DFT results

Calculations on the etch step (*NH)SiF3 + H2O(g) → *NH2 + SiF3(OH)(g) (H2O breaking the last Si-N back bond) on α-cristobalite SiO2(101) with 4.9 single silanols per nm² (1.63 nm² cell) with r²SCAN+rVV10 (remark: not checked against measurements; a better way to the gas may need less) yield a desorption energy of the gaseous product of 1.03 eV.